Formula  System  Method  Remark  Hf 4f7/2 core-electron binding energy (CEBE) from the adsorbate-free substrate's vacuum level on a scale anchored to one measured line [eV]
bare m-HfO2(001) surface  surface Hf atom (bonded to 6 O, and to O of the adsorbate; 1.1 Å below the adsorbate-free surface's top heavy atom) beside intact adsorbed EtOH, at a coverage of 0.95/nm²  PBEsol ΔSCF on r²SCAN+rVV10 geometries  its lab check passed, but had no case like this; the surface is metastable, as it has a lower form; its calibration, in a metal, may not carry over; at best metastable, as a reacted form is lower; less sure for a transition metal in a compound  21.87